Relaxed structures from a DFT study of Be on Si's site at the 30° Shockley partial in Si (Fd-3m)

They can include metastable forms and reference structures, such as a clean host or a free molecule. Learned potentials proposed many of the starting structures, and made any amorphous part.

The defect in the perfect supercell (BeSi575, charge +1, net moment 1 μB), relaxed in r2SCAN:
576
Lattice="20.0042 -18.8602 0 20.0042 18.8602 0 0 0 15.3993" pbc="T T T"
Si 20.002 -16.503 0
Si 22.225 -15.718 0.001
Si 15.558 -13.361 -0.001
Si 22.224 -13.36 0.002
Si 17.78 -12.575 0.001
Si 24.447 -12.574 0.003
Si 11.112 -10.218 -0.001
Si 17.78 -10.215 0.001
Si 24.447 -10.217 0.004
Si 13.335 -9.432 0
Si 20.003 -9.43 0.002
Si 26.67 -9.43 0.003
Si 13.335 -7.071 0
Si 20.003 -7.071 0.002
Si 26.675 -7.072 0.009
Si 8.889 -6.288 -0.001
Si 15.557 -6.286 0.001
Si 22.227 -6.287 0.003
Si 8.889 -3.928 0
Si 15.558 -3.926 0.001
Si 22.227 -3.929 0.002
Si 28.906 -3.946 0
Si 4.443 -3.144 -0.001
Si 11.112 -3.143 0.001
Si 17.78 -3.141 0.002
Si 24.451 -3.147 0.001
Si 4.443 -0.786 0
Si 11.112 -0.782 0.001
Si 17.78 -0.781 0.001
Si 24.449 -0.789 0.001
Si -0.002 -0.001 -0.001
Si 6.666 0 0.001
Si 13.334 0.004 0.001
Si 20.003 0.002 0.001
Si 26.673 -0.007 -0.001
Si 6.666 2.359 0.001
Si 13.334 2.366 0.001
Si 20.002 2.36 0.001
Si 26.671 2.352 -0.001
Si 8.888 3.146 0.003
Si 22.225 3.144 0
Si 35.562 3.138 -0.001
Si 15.555 3.152 0
Si 8.889 5.507 0.003
Si 15.553 5.515 -0.001
Si 22.224 5.502 -0.001
Si 11.109 6.298 0.003
Si 17.777 6.294 -0.001
Si 24.447 6.286 -0.001
Si 31.116 6.281 -0.001
Si 26.67 9.427 -0.001
Si 13.326 9.478 0.001
Si 18.892 -15.717 1.925
Si 18.891 -13.359 1.926
Si 25.558 -13.359 1.927
Si 14.446 -12.576 1.924
Si 21.114 -12.573 1.927
Si 14.446 -10.216 1.925
Si 21.113 -10.216 1.928
Si 27.783 -10.214 1.928
Si 16.669 -9.43 1.926
Si 23.336 -9.43 1.928
Si 30.004 -9.425 1.925
Si 10.001 -7.073 1.924
Si 16.669 -7.07 1.926
Si 23.335 -7.073 1.93
Si 30.006 -7.064 1.924
Si 12.223 -6.287 1.925
Si 18.892 -6.285 1.927
Si 25.558 -6.291 1.929
Si 32.241 -6.306 1.905
Si 5.554 -3.93 1.924
Si 12.224 -3.927 1.925
Si 18.892 -3.926 1.927
Si 25.563 -3.933 1.927
Si 32.224 -3.942 1.917
Si 27.788 -3.154 1.92
Si 34.446 -3.153 1.916
Si 7.777 -3.145 1.925
Si 14.446 -3.141 1.926
Si 21.115 -3.143 1.927
Si 1.109 -0.786 1.923
Si 7.777 -0.786 1.925
Si 14.446 -0.781 1.926
Si 21.114 -0.785 1.927
Si 27.785 -0.794 1.924
Si 34.451 -0.792 1.923
Si 3.332 -0.001 1.925
Si 10 0.001 1.926
Si 16.668 0.005 1.926
Si 23.338 -0.001 1.926
Si 30.009 -0.017 1.917
Si 36.672 -0.003 1.922
Si 30.008 2.347 1.92
Si 3.332 2.357 1.926
Si 10 2.361 1.927
Si 16.667 2.365 1.925
Si 23.337 2.356 1.925
Si 36.674 2.356 1.924
Si 5.554 3.143 1.927
Si 12.221 3.148 1.927
Si 18.891 3.147 1.925
Si 25.56 3.14 1.924
Si 32.229 3.135 1.923
Si 12.221 5.509 1.926
Si 18.889 5.506 1.924
Si 25.559 5.498 1.924
Si 32.229 5.497 1.923
Si 7.776 6.288 1.928
Si 14.441 6.297 1.924
Si 21.112 6.289 1.924
Si 27.782 6.282 1.923
Si 21.111 8.646 1.922
Si 27.782 8.641 1.923
Si 14.435 8.659 1.918
Si 16.66 9.438 1.921
Si 23.335 9.43 1.923
Si 30.005 9.427 1.924
Si 16.655 11.796 1.911
Si 23.334 11.787 1.922
Si 18.882 12.575 1.918
Si 25.558 12.572 1.923
Si 18.888 14.932 1.92
Si 21.112 15.716 1.923
Si 20.003 -16.503 3.849
Si 15.558 -13.359 3.85
Si 11.113 -10.218 3.849
Si 13.335 -9.431 3.85
Si 8.889 -6.289 3.849
Si 8.889 -3.93 3.849
Si 35.559 -3.928 3.845
Si 31.119 -3.151 3.843
Si 4.443 -3.144 3.849
Si 4.443 -0.787 3.849
Si 31.118 -0.792 3.847
Si 37.785 -0.786 3.848
Si -0.002 0 3.849
Si 26.673 -0.006 3.849
Si 33.34 -0.005 3.846
Si 26.672 2.353 3.849
Si 33.341 2.354 3.848
Si 22.225 3.144 3.85
Si 28.895 3.134 3.846
Si 35.562 3.142 3.849
Si 22.224 5.501 3.849
Si 28.895 5.495 3.847
Si 17.777 6.292 3.849
Si 24.448 6.285 3.849
Si 31.117 6.282 3.848
Si 24.447 8.643 3.848
Si 17.775 8.65 3.846
Si 19.999 9.433 3.847
Si 26.67 9.427 3.848
Si 13.327 11.793 3.848
Si 19.998 11.79 3.844
Si 26.671 11.785 3.848
Si 15.552 12.573 3.843
Si 22.223 12.574 3.846
Si 22.224 14.931 3.847
Si 17.778 15.716 3.846
Si 22.225 -15.717 3.85
Si 22.225 -13.359 3.851
Si 17.78 -12.573 3.85
Si 24.447 -12.574 3.852
Si 17.78 -10.214 3.851
Si 24.448 -10.216 3.853
Si 20.003 -9.429 3.852
Si 26.67 -9.431 3.853
Si 13.335 -7.071 3.85
Si 20.002 -7.071 3.853
Si 26.672 -7.073 3.854
Si 15.557 -6.285 3.851
Si 22.225 -6.287 3.854
Si 28.895 -6.292 3.852
Si 15.558 -3.925 3.851
Si 22.227 -3.929 3.853
Si 28.896 -3.933 3.85
Si 11.111 -3.143 3.85
Si 17.78 -3.14 3.852
Si 24.451 -3.146 3.851
Si 11.112 -0.784 3.851
Si 17.779 -0.781 3.851
Si 24.45 -0.788 3.851
Si 6.666 -0.001 3.85
Si 13.334 0.003 3.851
Si 20.003 0.002 3.851
Si 6.666 2.357 3.851
Si 13.333 2.363 3.852
Si 20.002 2.36 3.85
Si 8.888 3.144 3.852
Si 15.555 3.149 3.85
Si 8.888 5.503 3.853
Si 15.554 5.509 3.85
Si 11.11 6.29 3.853
Si 11.109 8.649 3.852
Si 13.332 9.435 3.85
Si 18.892 -15.716 5.774
Si 18.892 -13.358 5.775
Si 25.559 -13.359 5.777
Si 14.447 -12.573 5.774
Si 21.114 -12.572 5.776
Si 14.447 -10.215 5.775
Si 21.114 -10.215 5.777
Si 27.782 -10.214 5.779
Si 16.669 -9.428 5.776
Si 23.337 -9.43 5.778
Si 10.001 -7.073 5.774
Si 16.669 -7.07 5.777
Si 23.338 -7.073 5.779
Si 30.005 -7.07 5.781
Si 12.223 -6.287 5.775
Si 18.892 -6.284 5.778
Si 25.562 -6.289 5.78
Si 32.229 -6.289 5.774
Si 5.555 -3.93 5.773
Si 12.223 -3.927 5.775
Si 18.892 -3.926 5.777
Si 25.562 -3.931 5.778
Si 32.227 -3.93 5.772
Si 7.778 -3.145 5.774
Si 14.445 -3.14 5.776
Si 21.116 -3.142 5.777
Si 27.785 -3.148 5.776
Si 34.45 -3.146 5.771
Si 1.11 -0.785 5.773
Si 7.778 -0.786 5.775
Si 14.445 -0.78 5.777
Si 21.115 -0.785 5.776
Si 27.784 -0.79 5.775
Si 34.451 -0.787 5.772
Si 3.333 0 5.774
Si 10 0.001 5.776
Si 16.667 0.005 5.777
Si 23.338 -0.001 5.776
Si 30.007 -0.005 5.772
Si 36.673 0 5.773
Si 3.333 2.358 5.775
Si 10 2.36 5.777
Si 16.667 2.365 5.777
Si 23.337 2.356 5.775
Si 30.007 2.353 5.773
Si 36.674 2.358 5.773
Si 5.555 3.144 5.776
Si 12.221 3.147 5.777
Si 18.89 3.148 5.775
Si 25.561 3.14 5.774
Si 32.229 3.14 5.773
Si 12.221 5.506 5.778
Si 18.889 5.506 5.774
Si 25.56 5.498 5.774
Si 32.229 5.499 5.774
Si 7.777 6.288 5.778
Si 14.443 6.292 5.776
Si 21.113 6.289 5.774
Si 27.783 6.281 5.773
Si 21.112 8.646 5.773
Si 27.783 8.64 5.773
Si 14.443 8.651 5.778
Si 10.001 9.432 5.779
Si 16.665 9.435 5.773
Si 23.335 9.43 5.772
Si 30.005 9.427 5.774
Si 16.667 11.793 5.77
Si 23.336 11.787 5.771
Si 18.89 12.576 5.77
Si 25.559 12.572 5.772
Si 18.891 14.933 5.771
Si 21.114 15.718 5.772
Si 20.004 -16.502 7.699
Si 22.226 -15.716 7.7
Si 15.559 -13.358 7.699
Si 22.226 -13.358 7.7
Si 17.781 -12.572 7.7
Si 24.448 -12.573 7.702
Si 11.113 -10.217 7.699
Si 17.781 -10.214 7.7
Si 24.45 -10.215 7.703
Si 13.335 -9.43 7.7
Si 20.004 -9.428 7.702
Si 26.672 -9.43 7.705
Si 13.335 -7.071 7.7
Si 20.005 -7.07 7.702
Si 26.676 -7.072 7.707
Si 8.889 -6.289 7.699
Si 15.557 -6.284 7.701
Si 22.228 -6.286 7.704
Si 28.9 -6.29 7.711
Si 8.889 -3.929 7.699
Si 15.558 -3.925 7.701
Si 22.228 -3.929 7.703
Si 28.898 -3.932 7.704
Si 35.561 -3.927 7.698
Si 4.444 -3.143 7.698
Si 11.111 -3.143 7.7
Si 17.78 -3.14 7.702
Si 24.452 -3.145 7.704
Si 31.12 -3.148 7.7
Si 4.444 -0.786 7.699
Si 11.112 -0.783 7.701
Si 17.78 -0.781 7.701
Si 24.45 -0.788 7.701
Si 31.119 -0.79 7.698
Si 37.786 -0.785 7.697
Si -0.001 0.001 7.698
Si 6.667 0 7.7
Si 13.333 0.004 7.702
Si 20.003 0.003 7.701
Si 26.673 -0.005 7.701
Si 33.34 -0.003 7.698
Si 6.667 2.359 7.701
Si 13.333 2.365 7.703
Si 20.002 2.361 7.7
Si 26.672 2.353 7.7
Si 33.341 2.356 7.697
Si 8.889 3.146 7.701
Si 22.226 3.144 7.7
Si 28.895 3.136 7.699
Si 35.563 3.143 7.698
Si 15.555 3.151 7.703
Si 8.889 5.504 7.703
Si 15.554 5.512 7.704
Si 22.224 5.502 7.699
Si 28.895 5.497 7.699
Si 11.11 6.293 7.703
Si 17.777 6.293 7.7
Si 24.448 6.286 7.698
Si 31.117 6.283 7.699
Si 24.447 8.643 7.698
Si 11.111 8.652 7.706
Si 17.777 8.651 7.7
Si 13.333 9.438 7.704
Si 20 9.434 7.697
Si 26.671 9.427 7.698
Si 13.331 11.797 7.702
Si 20.004 11.791 7.696
Si 26.67 11.786 7.698
Si 15.556 12.574 7.696
Si 22.226 12.574 7.696
Si 22.226 14.932 7.697
Si 17.78 15.717 7.697
Si 18.893 -15.716 9.624
Si 18.893 -13.358 9.624
Si 25.56 -13.357 9.626
Si 14.447 -12.575 9.624
Si 21.115 -12.572 9.626
Si 14.447 -10.215 9.624
Si 21.115 -10.214 9.626
Si 27.786 -10.211 9.63
Si 16.669 -9.429 9.625
Si 23.339 -9.429 9.628
Si 30.007 -9.422 9.633
Si 10.001 -7.073 9.624
Si 16.669 -7.07 9.626
Si 23.341 -7.072 9.629
Si 30.017 -7.061 9.643
Si 12.223 -6.287 9.625
Si 18.892 -6.284 9.627
Si 25.567 -6.289 9.633
Si 32.252 -6.301 9.644
Si 5.555 -3.929 9.623
Si 12.223 -3.926 9.625
Si 18.892 -3.926 9.626
Si 25.565 -3.932 9.629
Si 32.227 -3.937 9.627
Si 27.791 -3.152 9.633
Si 7.778 -3.144 9.624
Si 14.445 -3.14 9.626
Si 21.116 -3.142 9.627
Si 34.449 -3.149 9.625
Si 1.111 -0.785 9.623
Si 7.778 -0.784 9.625
Si 14.446 -0.78 9.626
Si 21.115 -0.784 9.626
Si 27.786 -0.793 9.627
Si 34.453 -0.789 9.621
Si 3.334 0.001 9.624
Si 10 0.003 9.626
Si 16.668 0.006 9.627
Si 23.338 -0.001 9.626
Si 30.009 -0.012 9.626
Si 36.674 -0.001 9.622
Si 3.333 2.359 9.624
Si 10 2.363 9.627
Si 16.668 2.366 9.627
Si 23.337 2.357 9.625
Si 30.008 2.351 9.625
Si 36.675 2.358 9.622
Si 5.556 3.145 9.625
Si 18.891 3.148 9.625
Si 25.56 3.141 9.624
Si 32.229 3.138 9.623
Si 12.222 3.152 9.628
Si 12.222 5.514 9.63
Si 18.889 5.506 9.626
Si 25.559 5.499 9.624
Si 32.229 5.499 9.623
Si 7.778 6.291 9.627
Si 14.441 6.303 9.63
Si 21.113 6.29 9.623
Si 27.782 6.282 9.624
Si 21.112 8.647 9.624
Si 27.782 8.642 9.623
Si 14.436 8.668 9.64
Si 16.663 9.44 9.624
Si 23.335 9.431 9.622
Si 30.005 9.427 9.624
Si 16.669 11.798 9.625
Si 23.335 11.788 9.623
Si 18.891 12.576 9.618
Si 25.559 12.572 9.623
Si 18.893 14.933 9.621
Si 21.115 15.718 9.622
Si 20.004 -16.501 11.548
Si 22.227 -15.716 11.55
Si 15.558 -13.36 11.548
Si 17.781 -12.574 11.549
Si 11.112 -10.217 11.549
Si 13.335 -9.432 11.549
Si 13.335 -7.071 11.55
Si 8.889 -6.288 11.549
Si 8.889 -3.928 11.549
Si 4.444 -3.143 11.548
Si 4.444 -0.785 11.549
Si 37.786 -0.786 11.546
Si 0 0.001 11.547
Si 6.667 0.001 11.55
Si 33.34 -0.011 11.548
Si 26.671 2.353 11.549
Si 33.341 2.353 11.547
Si 22.225 3.144 11.549
Si 28.895 3.134 11.549
Si 35.563 3.14 11.548
Si 22.224 5.502 11.549
Si 28.894 5.496 11.549
Si 17.777 6.295 11.55
Si 24.447 6.286 11.548
Si 31.116 6.281 11.549
Si 24.447 8.644 11.548
Si 19.999 9.434 11.547
Si 26.67 9.428 11.548
Si 19.998 11.792 11.548
Si 26.67 11.787 11.548
Si 15.525 12.563 11.535
Si 22.223 12.574 11.547
Si 22.225 14.932 11.547
Si 17.778 15.716 11.545
Si 22.226 -13.358 11.55
Si 24.449 -12.572 11.552
Si 17.781 -10.214 11.55
Si 24.451 -10.214 11.553
Si 20.004 -9.429 11.551
Si 26.674 -9.428 11.556
Si 20.004 -7.071 11.552
Si 26.688 -7.069 11.558
Si 15.557 -6.285 11.551
Si 22.228 -6.287 11.553
Si 28.922 -6.306 11.59
Si 15.558 -3.925 11.551
Si 22.228 -3.929 11.552
Si 28.909 -3.943 11.555
Si 35.562 -3.934 11.551
Si 31.14 -3.175 11.575
Si 11.112 -3.142 11.55
Si 17.78 -3.14 11.551
Si 24.452 -3.146 11.553
Si 11.112 -0.781 11.55
Si 17.78 -0.781 11.551
Si 24.45 -0.788 11.551
Si 31.122 -0.804 11.55
Si 13.334 0.005 11.551
Si 20.003 0.002 11.551
Si 26.674 -0.006 11.551
Si 6.667 2.361 11.55
Si 13.334 2.367 11.552
Si 20.002 2.361 11.55
Si 8.889 3.149 11.551
Si 15.555 3.153 11.552
Si 8.891 5.511 11.553
Si 15.553 5.516 11.553
Si 11.111 6.305 11.554
Si 11.117 8.673 11.565
Si 17.774 8.654 11.55
Si 13.328 9.492 11.555
Si 13.278 11.87 11.645
Si 18.892 -15.718 13.474
Si 18.891 -13.359 13.475
Si 25.559 -13.358 13.477
Si 14.447 -12.577 13.474
Si 21.115 -12.573 13.476
Si 14.446 -10.216 13.474
Si 21.114 -10.215 13.476
Si 27.788 -10.21 13.48
Si 16.669 -9.43 13.475
Si 23.339 -9.43 13.477
Si 29.999 -9.391 13.481
Si 10.001 -7.073 13.474
Si 16.669 -7.07 13.475
Si 23.34 -7.072 13.478
Si 30.121 -7.025 13.498
Si 12.223 -6.287 13.475
Si 18.892 -6.285 13.476
Si 25.566 -6.291 13.479
Be 32.226 -6.325 13.464
Si 32.243 -4.052 13.465
Si 5.555 -3.929 13.473
Si 12.224 -3.926 13.475
Si 18.892 -3.927 13.476
Si 25.565 -3.932 13.477
Si 27.792 -3.156 13.476
Si 34.423 -3.165 13.467
Si 7.778 -3.143 13.474
Si 14.446 -3.141 13.476
Si 21.115 -3.143 13.476
Si 1.109 -0.786 13.473
Si 7.778 -0.784 13.475
Si 14.446 -0.78 13.476
Si 21.115 -0.785 13.476
Si 27.784 -0.796 13.475
Si 34.452 -0.797 13.47
Si 3.333 0 13.474
Si 10 0.003 13.476
Si 16.668 0.005 13.476
Si 23.338 -0.001 13.475
Si 30.01 -0.018 13.473
Si 36.673 -0.006 13.471
Si 30.007 2.347 13.473
Si 3.332 2.358 13.475
Si 10 2.364 13.476
Si 16.667 2.365 13.476
Si 23.337 2.357 13.475
Si 36.673 2.356 13.473
Si 5.555 3.144 13.476
Si 18.891 3.148 13.475
Si 25.56 3.14 13.474
Si 32.228 3.134 13.473
Si 12.222 3.152 13.476
Si 12.222 5.516 13.477
Si 18.889 5.506 13.474
Si 25.559 5.499 13.473
Si 32.228 5.497 13.473
Si 7.777 6.291 13.478
Si 14.441 6.308 13.476
Si 21.112 6.29 13.473
Si 27.782 6.282 13.473
Si 21.111 8.647 13.473
Si 27.782 8.642 13.473
Si 14.429 8.676 13.475
Si 16.659 9.443 13.473
Si 23.335 9.43 13.473
Si 30.004 9.427 13.474
Si 16.648 11.803 13.469
Si 23.335 11.788 13.472
Si 18.878 12.574 13.47
Si 25.558 12.572 13.473
Si 18.888 14.932 13.471
Si 21.112 15.716 13.472
Si 13.258 11.847 15.311
Si 28.903 -6.31 15.377
Si 35.555 -3.937 15.388
Si 31.138 -3.186 15.363
Si 31.122 -0.813 15.392
Si 37.784 -0.788 15.397
Si 33.339 -0.015 15.394
Si 33.34 2.35 15.397
Si 28.894 3.134 15.397
Si 28.894 5.496 15.397
Si 24.447 8.644 15.398
Si 11.113 8.662 15.395
Si 17.773 8.653 15.395
Si 19.998 9.433 15.397
Si 19.996 11.791 15.394
Si 26.67 11.787 15.398
Si 15.509 12.562 15.39
Si 22.221 12.573 15.396
Si 22.223 14.931 15.397
Si 17.773 15.714 15.395
